- Cs2 Te6 Th3(001) surface (C2/m): PBEsol surface energy σ 0.19 J m-2